DFT results

ScBC [No. 187], wavelength: 633, thickness: 10 | PBEsol, from the optical spectrum | Drude plasma frequency 4.16 eV
TlLiSb2 [No. 47] | r²SCAN+rVV10, from the optical spectrum | Drude plasma frequency 6.00 eV
SrPd2Al2 [I4/mmm] | r²SCAN, from the optical spectrum | Drude plasma frequency 5.68 eV
YSn3Te4 [Pm-3m] | r²SCAN, from the optical spectrum | Drude plasma frequency 3.99 eV
rock-salt gallium telluride [No. 225] | r²SCAN+rVV10, from the optical spectrum | Drude plasma frequency 7.76 eV
CdSb7As [No. 8], wavelength: 633, thickness: 10 | r²SCAN+rVV10, from the optical spectrum | Drude plasma frequency 1.65 eV
ZrZnTe [No. 129] | r²SCAN+rVV10, from the optical spectrum | Drude plasma frequency 4.05 eV
PdSeCl [No. 131], wavelength: 633, thickness: 10 | r²SCAN+rVV10, from the optical spectrum | Drude plasma frequency 4.45 eV
InPd2Lu2 [No. 127] | r²SCAN, from the optical spectrum | Drude plasma frequency 3.79 eV
Zr4C2NH [R-3m] | r²SCAN+rVV10, from the optical spectrum | Drude plasma frequency 3.01 eV
PdCaSr [No. 62], wavelength: 633, thickness: 10 | PBE, from the optical spectrum | Drude plasma frequency 2.61 eV
CuSc3C4 [No. 71], wavelength: 633, thickness: 10 | PBE, from the optical spectrum | Drude plasma frequency 3.13 eV
ZrTiTe4 [P2/m] | r²SCAN+rVV10, from the optical spectrum | Drude plasma frequency 2.28 eV
Ti2HfScN4 [No. 160] | r²SCAN, from the optical spectrum | Drude plasma frequency 3.65 eV
Ti3MgN4 [No. 65] | r²SCAN, from the optical spectrum | Drude plasma frequency 5.10 eV
AlPd2Mg [No. 225], wavelength: 633, thickness: 10 | PBEsol, from the optical spectrum | Drude plasma frequency 8.08 eV
HgSr2Li2 [No. 139] | r²SCAN, from the optical spectrum | Drude plasma frequency 4.27 eV
Y2CaTe3 [No. 71], wavelength: 633, thickness: 200 | PBEsol, from the optical spectrum | Drude plasma frequency 4.44 eV
Lu2SbO2 [I4/mmm] | r²SCAN+rVV10, from the optical spectrum | Drude plasma frequency 5.07 eV
In3Ca [No. 221] | r²SCAN, from the optical spectrum | Drude plasma frequency 7.35 eV
TlCaLi [No. 62] | r²SCAN, from the optical spectrum | Drude plasma frequency 3.61 eV
SrCuSi [P63/mmc] | r²SCAN, from the optical spectrum | Drude plasma frequency 4.83 eV
Pt2Li2B [No. 127], wavelength: 633, thickness: 10 | PBEsol, from the optical spectrum | Drude plasma frequency 4.37 eV
RbHf2Se6 [Immm] | r²SCAN+rVV10, from the optical spectrum | Drude plasma frequency 4.41 eV